We ran PBEsol on vacancies created by randomly removing Si atoms in CoSi in P2_13 (defect concentration 12% on the Si sublattice, 6.2 per 100 sites overall, FM starting configuration) (remark: not fully relaxed) and found that its shortest distance from Si to the nearest Si is 2.58 Å, its shortest distance from Si to the nearest Co is 2.19 Å and its shortest distance from Co to the nearest Co is 2.41 Å. When vacancies created by randomly removing Hf atoms in Hf2Si in I4/mcm (Hf-site fraction 9%, overall site fraction 6.2/100) is calculated with PBEsol (remark: not fully relaxed), the shortest distance from Si to the nearest Si is 2.48 Å, the shortest distance from Si to the nearest Hf is 2.64 Å and the shortest distance from Hf to the nearest Hf is 2.85 Å. When vacancies created by randomly removing Si atoms in TiSi in Pnma (defect concentration 24% on the Si sublattice, 12.0 per 100 sites overall, FM starting configuration) is calculated with PBEsol (remark: the lattice partly rebuilt itself on relaxing; a cell changed shape, which a film might not allow; not fully relaxed; relaxed without spin), the shortest distance from Si to the nearest Si is 2.29 Å, the shortest distance from Si to the nearest Ti is 2.39 Å and the shortest distance from Ti to the nearest Ti is 2.57 Å. We ran PBEsol on Si randomly substituted for Al in CuAl2 in I4/mcm (Al-site fraction 9%, overall site fraction 6.2/100) and found that its shortest distance from Si to the nearest Si is 2.50 Å, its shortest distance from Si to the nearest Cu is 2.45 Å, its shortest distance from Si to the nearest Al is 2.55 Å, its shortest distance from Cu to the nearest Cu is 2.38 Å, its shortest distance from Cu to the nearest Al is 2.49 Å and its shortest distance from Al to the nearest Al is 2.66 Å.